According to HSE, lead europium iodide (Pb<sub>2</sub>EuI<sub>6</sub>) (P-31m) has a calculated E<sub>g</sub>^dir of 2.77 eV.